Calculated properties

1. Ca2Pd (space group I4/mcm): HISS+SOC calculated band gap 0.00 eV